First-principles data

- CoNiNa₂O₄ in No. 15: DFT (r2SCAN) maximum atomic magnetic moment μ_max 0.90 μ_B, J_s 0.00 T, E(lowest non-FM order) − E(FM) -1 meV per magnetic atom